First-principles data

NaPS₃ (space group No. 11), Cl substituting for S (Cl_{S}) (site 1 of 5), 1 of 24 replaced by DFT (r2SCAN) -> net spin moment of the cell 1 μB, largest spin moment on one atom 0.212 μB
Cd2HgZnS4 (space group P-4m2) by DFT (r2SCAN) -> lattice constant a 4.059 Å, lattice constant c 11.66 Å
Cd₃Zn₃SSe₅ (space group No. 156), neutral Se monovacancy (V_{Se}) (site 2 of 5), 36 atoms per supercell, pure elements as reference by MACE-MPA-0 (machine-learned potential) -> formation energy 2.99 eV
In₄GaAs₅ (space group No. 82), neutral As monovacancy (V_{As}) (next to 4 In), 40 atoms per supercell, pure elements as reference by r²SCAN+D3(BJ) -> formation energy 3.02 eV